Q: What does optPBE-vdW give for Hg₃CdSTe₃ (Amm2) (+2% biaxial strain in the (001) plane, other dimensions held)?
A: The energy relative to the unstrained cell is 5.964 meV/atom and the mean in-plane stress, positive in tension is 1.387 GPa.

Q: What does HSE06+D3(BJ) give for NpO₂F₂ (neptunyl fluoride) (R-3m)?
A: The net magnetic moment is 0.20 μB/atom.

Task: estimate the TM result for Sc₅BiSe₆Te₃ (P3m1).
Answer: hole mass (harmonic mean over directions) 0.348 m_e

Q: What does optB86b-vdW give for InNiZrLi (P-43m) (remark: doubtful: it includes the strain energy of another functional's geometry)?
A: The formation energy is -0.25 eV/atom.

Task: estimate the HSE06 hybrid DFT result for CuAg₇ (P4/mmm) (+2% biaxial strain in the (110) plane).
Answer: computed band gap 0.00 eV

Q: What does GAM give for CdAg₂SiSSe₃ (Cm)?
A: The elastic Debye temperature is 196.8 K.

Task: estimate the r2SCAN meta-GGA result for Ga₄Pd₃CoSr₂ (P-4m2) (remark: doubtful: it relaxed to a cell whose proportions differ from the given one's by over 8%).
Answer: density of states within about 0.2 eV of the Fermi level 0.470 states/eV per atom, spin polarisation near the Fermi level 5.71 % and largest spin moment on one atom 1.611 μB

Task: estimate the SOGGA result for delta-molybdenum mononitride (P6₃mc) (at 5 GPa).
Answer: computed band gap 0.00 eV
Experiment gives MoN (hexagonal, ordered, P63mc) at ambient pressure a band gap of 0 eV (a metal, no gap).

Task: estimate the GGA-PBEsol result for Pb₂SiGe₂ (R3m) (on the lattice of Sn2SiGe2).
Answer: density of states within about 0.2 eV of the Fermi level 0.243 states/eV per atom

Q: What does r2SCAN meta-GGA give for Pb7S2Se2Te3 (C2/m) (remark: doubtful)?
A: The mean electron effective mass is 0.17 m_e.

Task: estimate the GGA-PBEsol result for In₇Te₁₀ (R32) (at 3 GPa).
Answer: mean electron effective mass 0.35 m_e

Task: estimate the GGA-PBEsol result for Cr₃Mo₃Ge₂ (R32).
Answer: density of states within about 0.2 eV of the Fermi level 0.666 states/eV per atom

Q: What does GGA-PBEsol give for Nb4GaC2P (P-6m2) (at 1.5 GPa)?
A: The density of states within about 0.2 eV of the Fermi level is 0.369 states/eV per atom.

Q: What does Stillinger-Weber (force field) give for Hg₄Cd₂Se₃S₃ (P1) (+1% biaxial strain in the (010) plane)?
A: The volume is 26.8 Å³/atom.

Task: estimate the SevenNet-0 (machine-learned potential) result for In₃Cu₂Ti₃ (P-62m).
Answer: bulk modulus 95 GPa

Task: estimate the HSE06+D3(BJ) result for ZrPt₃TeSe₇ (P3m1) (remark: doubtful: it includes the strain energy of another functional's geometry).
Answer: formation energy -0.71 eV/atom